Simulation summary

crystal & symmetry & system & theory & remark & result & experiment \\
\hline
orthorhombic IrNbSi2 & Pmc21 & - & r2SCAN & - & density 9.767 g/cc; mean distance to the closest neighbouring atom 2.414 Å; a 3.954 Å; cell parameter along the b axis 4.653 Å; unit-cell parameter c 6.308 Å; avg. NN distance at the Nb site (7 neighbors) 2.607 Å & - \\
Mg2Zn2SSe3 & P3m1 & +1% uniaxial strain along [11-20] & r2SCAN & - & a 4.048 Å; unit-cell parameter c 13.28 Å; density 3.923 g/cc; mean distance to the closest neighbouring atom 2.458 Å; minimum distance from S to its nearest neighbors 2.429 Å; longest center-to-vertex distance in the S coordination polyhedron 2.457 Å & - \\
Hf2Sn & P63/mmc & - & PBEsol & - & lowest optical phonon frequency at Γ (imaginary shown as negative) 51.63 cm^-1; phonon contribution to the basal-plane electrical resistivity at 300 K 60.52 micro-ohm cm; phonon resistivity ρ_ph parallel to c at T = 300 K 21.32 micro-ohm cm; EPC constant λ 0.235; electron MFP at 300 K 8.948 nm & - \\
monoclinic ordered Al1.5Ga0.5S2Te & Cm & - & PBEsol & - & lowest optical phonon frequency at Γ (imaginary shown as negative) 30.54 cm^-1 & - \\
cubic IrNaCs2Cl6 & Fm-3m & - & LDA & - & calculated minimum direct energy gap 1.274 eV & - \\
FeVF6 & Fm-3m & on the lattice of FeNbF6 & LDA & - & largest single-site spin moment (m_max) 3.833 Bohr magnetons & - \\
hexagonal CaBaOS & P63mc & - & r2SCAN+D3(BJ)-ATM & - & m_e* 0.38 m_e & - \\
trigonal TiAgRbF6 & P312 & - & HSE06 & - & calculated minimum direct energy gap 4.949 eV; arithmetic mean of the Voigt and Reuss shear moduli 7.67 GPa; Hill-averaged Young's modulus 20.46 GPa; single-crystal elastic constant C11 43.58 GPa; single-crystal elastic constant C12 29.66 GPa; single-crystal elastic constant C13 11.97 GPa & - \\
BaMgF4 & Cmc21 & - & HSE06+BSE & - & binding energy of the lowest zero-momentum exciton 1.336 eV; spectral position of the lowest-energy bright exciton 8.034 eV; BSE refractive index at 589 nm 1.539 & refractive index 1.4674 (single crystal, greatest principal value) \\
monoclinic PbAg2Cl4 & C2/m & - & LAK & doubtful: it includes the strain energy of another functional's geometry & E_f -1.11 eV per atom & - \\
rhombohedral ordered AlP0.25As0.5Sb0.25 & R3m & - & PET-OMAD-S (machine-learned potential) & - & lowest optical phonon frequency at Γ (imaginary shown as negative) 46.84 cm^-1; average lattice thermal conductivity at 300 K 23.86 W/mK; 300 K lattice thermal conductivity (LTC) transverse to the c axis 28.87 W/mK; orientation-averaged phonon thermal conductivity at 300 K for isotopically pure material 24.02 W/mK & - \\
tetragonal RhVNb2 & P4/mmm & - & r2SCAN & - & density 8.969 g/cc; mean distance to the closest neighbouring atom 2.717 Å; a 3.156 Å; unit-cell parameter c 6.314 Å; avg. NN distance at the Nb site (14 neighbors) 2.915 Å & - \\
cubic SnIrTiLi & F-43m & - & LDA & - & m_h* (harmonic average over directions) 0.798 m_e; arithmetic mean of the Voigt and Reuss shear moduli 78.68 GPa; Hill-averaged Young's modulus 205.1 GPa; single-crystal elastic constant C11 240.7 GPa; single-crystal elastic constant C12 140.8 GPa & - \\
trigonal BiIn4 & P-3m1 & +1.6% uniaxial strain along [1-100] & PBEsol & without LO-TO splitting & top zone-centre optical mode 116 cm^-1 & - \\
monoclinic Hg5CdSe2Te4 & Cm & at 1 GPa & r2SCAN & without LO-TO splitting & top zone-centre optical mode 167 cm^-1 & - \\
InGa3P2Sb2 & P-4m2 & - & AM05 & - & E_f -0.18 eV per atom & - \\
tetragonal AlOsMn & P4/nmm & +2% uniaxial strain along [100], other dimensions held & r2SCAN & - & mean distance to the closest neighbouring atom 2.513 Å; minimum distance from Al to its nearest neighbors 2.511 Å; longest center-to-vertex distance in the Al coordination polyhedron 2.890 Å & - \\
Ta2Nb5 & I4/mmm & - & PET-OMAD-S (machine-learned potential) & - & single-crystal elastic constant C44 17.09 GPa; isotropic Poisson ratio (VRH) 0.433; v_L (polycrystal) 4.065 km s⁻¹; transverse elastic wave velocity in the polycrystal 1.401 km s⁻¹; elastic Debye temperature θ_D 182.4 K & - \\
YHf2 & R-3m & - & r2SCAN & - & density 9.746 g/cc; mean distance to the closest neighbouring atom 3.136 Å; a 3.313 Å; unit-cell parameter c 23.97 Å; avg. NN distance at the Hf site (12 neighbors) 3.268 Å & - \\
tetragonal Ni5Co4 & I4/mmm & - & HSE06 & - & density of states within about 0.2 eV of the Fermi energy 0.249 states/eV per atom; near-E_F spin polarization -14.29 %; largest single-site spin moment (m_max) 2.037 Bohr magnetons & - \\
tetragonal MgPd2Sc3 & P4/mmm & - & r2SCAN & - & density 5.276 g/cc; mean distance to the closest neighbouring atom 2.888 Å; a 3.389 Å; unit-cell parameter c 10.19 Å; avg. NN distance at the Mg site (14 neighbors) 3.239 Å & - \\
HfNi6Sb & P4/mmm & - & r2SCAN & - & density of states within about 0.2 eV of the Fermi energy 0.464 states/eV per atom & - \\
trigonal SnNaKF6 & P312 & on the lattice of KNaTiF6 & DD-PBE0 & - & calculated bandgap 12.41 eV & - \\
cubic Ni7Rh & Fm-3m & - & PBEsol & - & density of states within about 0.2 eV of the Fermi energy 1.679 states/eV per atom; near-E_F spin polarization -63.12 %; arithmetic mean of the Voigt and Reuss shear moduli 109.6 GPa; Hill-averaged Young's modulus 284.2 GPa; single-crystal elastic constant C11 323.4 GPa; single-crystal elastic constant C12 186.7 GPa & - \\
Nb2Mo3 & R-3m & at 6 GPa & r2SCAN+D3(BJ) & - & volume per atom 15.9 A^3/atom & - \\
rhombohedral Mn3BeO6 & R3 & - & PET-OMat-S (machine-learned potential) & - & single-crystal elastic constant C44 30.50 GPa; isotropic Poisson ratio (VRH) 0.296; v_L (polycrystal) 6.813 km s⁻¹; transverse elastic wave velocity in the polycrystal 3.667 km s⁻¹; elastic Debye temperature θ_D 560.1 K & - \\
hexagonal AlZnB4 & P6/mmm & - & LDA & - & density of states within about 0.2 eV of the Fermi energy 0.136 states/eV per atom & - \\
InAlPAs & R3m & - & LC-ωPBE & - & calculated minimum direct energy gap 6.946 eV & - \\
MoN & P63/mmc & +2.4% biaxial strain in the (11-20) plane & SevenNet-0 (machine-learned potential) & - & lowest optical phonon frequency at Γ (imaginary shown as negative) 71.21 cm^-1 & - \\
tetragonal PbW4La2SiGe2C2 & I4mm & - & LDA & doubtful: it includes the strain energy of another functional's geometry & E_f -0.24 eV per atom & - \\
orthorhombic Al2La3 & Immm & - & LAK & doubtful: it includes the strain energy of another functional's geometry & E_f -0.39 eV per atom & - \\
monoclinic La6As2SbBi3 & C2/m & - & MACE-MPA-0 (machine-learned potential) & - & volume per atom 34.2 A^3/atom & - \\